DFT results

Formula & System & Theory & Remark & Smallest-magnitude principal value of the ⁷³Ge hyperfine tensor [MHz] & Principal HFCC A(⁷³Ge), intermediate in magnitude [MHz] & ⁷³Ge principal hyperfine coupling constant (largest in magnitude) [MHz] \\
\hline
alpha-quartz GeO2 & Al–H complex (Al_{Ge}–H_{i}), charge +1, spin 1/2, about C1 symmetry, nucleus: Ge with 4 O at 1.73 to 1.75 Å, 4.02 Å from the atom with the most spin & DFT-HSE06 & HSE06, which gave the structure, may spread the hole too far; the isotropic part lacks core polarization & 3.52 & 3.89 & 4.02 \\
Ge & In–N complex (In_{Ge}–N_{Ge}), at the measured lattice, charge -1, spin 1/2, about C3v symmetry, nucleus: Ge with 4 Ge at 2.45 to 2.47 Å, 6.36 Å from the atom with the most spin, mean of 6 alike & DFT-HSE06 & the cell is far too small for this state; sensitive to the k-mesh; the isotropic part lacks core polarization & -17.2 & -17.5 & -18.6 \\
zinc-blende SiGe & Mn interstitial (Mn_{i}), an ordered alloy, charge +1, spin 2, about C3v symmetry, nucleus: Ge with 4 Si at 2.39 to 2.40 Å, 4.9 Å from the atom with the most spin, mean of 3 alike & DFT-HSE06 & the isotropic part lacks core polarization & -1.28 & -1.31 & -2.06 \\